First-principles data

- TaNbCrRu [P4mm]: MACE-MPA-0 (machine-learned potential) elastic constant C44 70.06 GPa, Poisson's ratio (Hill average) 0.335, longitudinal speed of sound in a polycrystal 5.701 km/s, transverse speed of sound in a polycrystal 2.843 km/s, elastic Debye temperature 381.6 K
- Y₃LuO₆ [P3m1], constrained to the La₃LuO₆ lattice: HSE06+BSE refractive index at 589 nm with excitons 2.159
- InSbSSe₂ [P3m1], +3% shear, axes [112̄0] and [11̄00]: DD-RSH-CAM calculated band gap 0.79 eV
- AgAu [P4/nmm]: HSE03+SOC density of states within about 0.2 eV of the Fermi level 0.267 states/eV per atom
- Na5CuSb2 [R-3m]: CAM-B3LYP calculated band gap 3.48 eV
- Zr₃Pt [Pm3̄n]: HSE03 volume 20.1 Å³ per atom
- ScAgSSe [R3̄m]: N12 volume 20.3 Å³ per atom
- GaSnSe3 [P-31m], +0.75% biaxial strain in the (0001) plane: PBEsol+D3 density of states within about 0.2 eV of the Fermi level 0.098 states/eV per atom